ScRh6P4 (P-6), compare: mixture; BEEF-vdW against the same mixture; formation energy from competing phases (BEEF-vdW): 27 meV atom⁻¹
hexagonal AlNb2B3 (P6/mmm, #191), wavelength: 633, thickness: 10; DFT (r2SCAN); chroma √(a*² + b*²): 8; solar absorptivity of a planar surface: 38 %; light transmittance τ_v for a 10-nm-thick layer: 30 %; width of the photon-energy interval showing hyperbolic behaviour: 0.00 eV
tetragonal K2AlF5 (dipotassium pentafluoroaluminate) (P4/mmm, #123); r²SCAN+rVV10; calculated smallest direct band-gap energy E_g,dir: 7.41 eV
BaSrGa2 (Amm2); anisotropic Eliashberg theory in PBEsol; superconducting critical temperature T_c (anisotropic Migdal–Eliashberg): 5.9 K